{"formula": "Sr3V2O8", "sg": "R-3m", "case": "+3% biaxial strain in the (0001) plane, other dimensions held", "xc": "PBEsol", "E_strained − E_unstrained [meV atom⁻¹]": 11.68, "average in-plane stress (tensile positive) [GPa]": 4.509}
{"formula": "33R-SiC", "sg": "R3m", "case": "+2.4% biaxial strain in the (10-10) plane", "xc": "PET-OMAD-S (machine-learned potential)", "E_strained − E_unstrained [meV atom⁻¹]": 18.62, "average in-plane stress (tensile positive) [GPa]": 11.57}
{"formula": "Ba3NiRu2Ir3As6", "sg": "F222", "case": "+1.2% biaxial strain in the (100) plane", "xc": "MACE-MPA-0 (machine-learned potential)", "E_strained − E_unstrained [meV atom⁻¹]": 2.622, "average in-plane stress (tensile positive) [GPa]": 1.579}
{"formula": "ordered GaAs0.2Sb0.8", "sg": "I-4", "case": "+1.5% biaxial strain in the (110) plane", "xc": "MACE-MPA-0 (machine-learned potential)", "E_strained − E_unstrained [meV atom⁻¹]": 3.317, "average in-plane stress (tensile positive) [GPa]": 1.227}
{"formula": "TaP", "sg": "I41md", "case": "+3% biaxial strain in the (100) plane, other dimensions held", "xc": "PBEsol", "E_strained − E_unstrained [meV atom⁻¹]": 38.52, "average in-plane stress (tensile positive) [GPa]": 12.65}
{"formula": "HgGaCl4 (mercury gallium chloride)", "sg": "P-1", "case": "+1.2% uniaxial strain along [100]", "xc": "r2SCAN+D3(BJ)", "E_strained − E_unstrained [meV atom⁻¹]": 0.146, "axial stress under uniaxial loading (tensile positive) [GPa]": 0.229}
{"formula": "In3Ga4AlP8", "sg": "Pm", "case": "+2.25% shear strain between [100] and [010]", "xc": "PET-OMAD-S (machine-learned potential)", "E_strained − E_unstrained [meV atom⁻¹]": 0.875, "shear stress τ [GPa]": 0.550}
{"formula": "AuIn2 intermetallic", "sg": "Fm-3m", "case": "+3% biaxial strain in the (110) plane", "xc": "PET-MAD-S 1.6 (machine-learned potential)", "E_strained − E_unstrained [meV atom⁻¹]": 8.153, "average in-plane stress (tensile positive) [GPa]": 1.762}
{"formula": "HfSnSe4 (hafnium tin selenide)", "sg": "P-3m1", "case": "+2% biaxial strain in the (0001) plane, other dimensions held", "xc": "r2SCAN+D3(BJ)", "E_strained − E_unstrained [meV atom⁻¹]": 8.950, "average in-plane stress (tensile positive) [GPa]": 2.724}
{"formula": "orthorhombic Bi2Se3", "sg": "Pnma", "case": "+1.5% shear strain between [010] and [001]", "xc": "PBEsol", "E_strained − E_unstrained [meV atom⁻¹]": 0.508, "shear stress τ [GPa]": 0.400}
{"formula": "Y3Cu4Ge4 (yttrium copper germanide)", "sg": "Immm", "case": "+3% uniaxial strain along [001], other dimensions held", "xc": "HSE06", "E_strained − E_unstrained [meV atom⁻¹]": 9.602, "axial stress under uniaxial loading (tensile positive) [GPa]": 5.589}
{"formula": "In5GaP4Sb2", "sg": "Pmm2", "case": "+0.8% biaxial strain in the (010) plane", "xc": "BEEF-vdW", "E_strained − E_unstrained [meV atom⁻¹]": 0.917, "average in-plane stress (tensile positive) [GPa]": 0.705}
{"formula": "Pd7Al intermetallic", "sg": "I4/mmm", "case": "+1.6% biaxial strain in the (001) plane", "xc": "GFN1-xTB (tight binding)", "E_strained − E_unstrained [meV atom⁻¹]": 2.167, "average in-plane stress (tensile positive) [GPa]": 0.822}
{"formula": "ordered AlP0.5As0.5", "sg": "R3m", "case": "-0.8% biaxial strain in the (10-10) plane", "xc": "GFN1-xTB (tight binding)", "E_strained − E_unstrained [meV atom⁻¹]": 1.097, "average in-plane stress (tensile positive) [GPa]": -1.032}
{"formula": "pyrite-type PbO2", "sg": "Pa-3", "case": "+4.5% uniaxial strain along [001], other dimensions held", "xc": "LDA", "E_strained − E_unstrained [meV atom⁻¹]": 16.68, "axial stress under uniaxial loading (tensile positive) [GPa]": 8.762}
{"formula": "ordered Zn0.875Hg0.125Se0.875Te0.125", "sg": "P3m1", "case": "+1% uniaxial strain along [0001]", "xc": "r2SCAN", "E_strained − E_unstrained [meV atom⁻¹]": 0.710, "axial stress under uniaxial loading (tensile positive) [GPa]": 0.985}
{"formula": "MgIn2S4 (magnesium indium sulfide)", "sg": "P6_3mc", "case": "-1% uniaxial strain along [1-100]", "xc": "r2SCAN+D3(BJ)", "E_strained − E_unstrained [meV atom⁻¹]": 0.431, "axial stress under uniaxial loading (tensile positive) [GPa]": -0.611}
{"formula": "NaSbO3", "sg": "Cmcm", "case": "-2% uniaxial strain along [010]", "xc": "SevenNet-l3i5 (machine-learned potential)", "E_strained − E_unstrained [meV atom⁻¹]": 3.614, "axial stress under uniaxial loading (tensile positive) [GPa]": -4.936}
{"formula": "LaZn3Al intermetallic", "sg": "I4mm", "case": "+1.6% uniaxial strain along [110]", "xc": "PET-OMat-S (machine-learned potential)", "E_strained − E_unstrained [meV atom⁻¹]": 1.193, "axial stress under uniaxial loading (tensile positive) [GPa]": 1.168}
{"formula": "Rb4MoS4 (rubidium molybdenum sulfide)", "sg": "P-43m", "case": "+2.4% shear strain between [110] and [001]", "xc": "SevenNet-l3i5 (machine-learned potential)", "E_strained − E_unstrained [meV atom⁻¹]": 0.223, "shear stress τ [GPa]": 0.087}
{"formula": "Rb2Al2BiAsH2", "sg": "Pm", "case": "-1.6% uniaxial strain along [010]", "xc": "PBEsol", "E_strained − E_unstrained [meV atom⁻¹]": 1.146, "axial stress under uniaxial loading (tensile positive) [GPa]": -0.874}
{"formula": "K6AsBi", "sg": "P-6m2", "case": "+1% biaxial strain in the (10-10) plane", "xc": "SevenNet-l3i5 (machine-learned potential)", "E_strained − E_unstrained [meV atom⁻¹]": 0.468, "average in-plane stress (tensile positive) [GPa]": 0.177}
{"formula": "Sc5Co4Pd intermetallic", "sg": "P4/mmm", "case": "-3% biaxial strain in the (001) plane, other dimensions held", "xc": "PBEsol", "remark": "doubtful", "E_strained − E_unstrained [meV atom⁻¹]": 27.32}
{"formula": "ordered Sn0.5Ge0.5Se0.5Te0.5", "sg": "R3m", "case": "-2% biaxial strain in the (10-10) plane", "xc": "MACE-MPA-0 (machine-learned potential)", "E_strained − E_unstrained [meV atom⁻¹]": 2.975, "average in-plane stress (tensile positive) [GPa]": -0.845}